Calculated properties

Crystal  System  Theory  Remark  Core-electron binding energy shift ΔCEBE of Ga 2p from the Ga mean in the defect-free film [eV]
reduced-density amorphous InGaZnO4 (ρ = 5.53 g cm⁻³)  Ga atom (neighbours O at 1.81, 1.81 and 1.87 Å; H at 1.66 Å; nearest metal Zn at 3.03 Å; 1.66 Å from the defect) at an O vacancy holding one H (charge +1; as H on metal; the missing O was bonded to 2 In and 1 Ga; nearest metals Ga at 2.0 Å, In at 2.1 Å, In at 2.7 Å, Ga at 3.0 Å and Zn at 3.3 Å)  r2SCAN ΔSCF  not checked against measurements; a learned potential made the glass; without the cell's charged background, about 0.2 eV higher per unit of positive charge  0.15